- aluminium niobate (Cmc2$_1$, #36): GGA-PBE (remark: doubtful: it includes the strain energy of another functional's geometry) formation energy per atom -2.5 eV atom⁻¹
- ordered WSe$_{1.5}$S$_{0.5}$ (Cm, #8), 2D form, 2-layer-thick film: PBE+D3(BJ) calculated VBM–CBM gap 1.3 eV
- LiC$_6$ (P6/mmm, #191), biaxially strained by -3% in the (0001) plane: GGA-PBE (remark: doubtful) average DOS within approximately ±0.4 eV of the Fermi level 0.167 states/eV per atom
- Mg$_6$ZnO$_7$ (R$\bar{3}$m, #166): PBE+D3(BJ) calculated maximum gap around the Fermi energy 3.370 eV, calculated electronic gap between occupied and empty levels 3.370 eV